First-principles data

NbSiB (Cmcm, orthorhombic) / r²SCAN+rVV10 / formation energy from the elements -0.51 eV/atom
MgFeInS4 (P3m1) / r²SCAN / formation energy from the elements -0.89 eV/atom